r²SCAN+rVV10 predicts that C16H28Cl2Pt (P-1, #2) has an n-type DOS effective mass of 12 m_e, an effective DOS N_c (T = 300 K) of 1.1e+21 cm^-3, an energy separation between the two lowest conduction bands of 0.05 eV, a hole effective mass m_p* of 24 m_e, a density-of-states mass m_d* for holes of 15 m_e and an effective density of states at the valence band edge at 300 K of 1.5e+21 cm^-3.
DFT-HSE06 predicts that RbV2AsO8 (P-3, #147) has a calculated smallest valence-to-conduction band separation at the same k-point of 4.30 eV and a calculated electronic band gap E_g with SOC included of 4.20 eV.